WC gives the (110) surface of AgCuZn2 in P4/mmm (4.3 Å film) a surface formation energy of 1.5 J m⁻².
LDA gives a two-dimensional (2D) nanosheet of 3R-tungsten disulfide in #160 (3-layer slab) an energy of cleavage of 0.2 J m⁻².
LDA predicts that a (101)-oriented surface of CuO (cupric oxide) in #131 (5.1 Å thin film) has a mean density of states in a window of roughly ±0.2 eV centred on E$_F$ of 0.723 states/eV per atom.
r2SCAN gives a (111)-oriented surface of Cs$_2$SeBr$_6$ (cesium hexabromoselenate) in #225 (12.3 Å thin film) a mean NN distance of 2.858 Å, a geometric slab thickness excluding atomic radii of 9.294 Å and a minimum distance between any two atoms of 2.583 Å.
r2SCAN gives a neutral Hf vacancy (site 2 of 2) in Hf3ZrO8 in P-42m (24-atom cell) a mean outward relaxation of the nearest neighbours around the defect of 0.042 Å and a maximum atomic displacement in the host lattice of 0.268 Å.
PBE+D3 predicts that the (001) surface of rock-salt BaSe in Fm-3m (6.7 Å film) (remark: doubtful: it includes the strain energy of another functional's geometry) has a surface formation energy of 0.4 J m⁻².
HSE06@PBE predicts that the (110) surface of LiInO2 in I41/amd (9.2 Å film) has a theoretical minimum direct band gap of 3.050 eV.
PET-OMat-S (machine-learned potential) predicts that the (100) surface of In3P2Sb in I-4m2 (8.6 Å film) has a surface formation energy of 0.4 J m⁻².